r2SCAN run on Cu [Fm3̄m, no. 225], substrate-free layer, 0.18 nm thick, parallel to the (100) plane, 1 monolayer (remark: not checked against measurements) finished: energy ΔE above the bulk crystalline phase (T = 0 K) = 1.373 eV/atom, effective surface energy γ_eff at 0 K (excess energy per nominal area) = 1.72 J m-2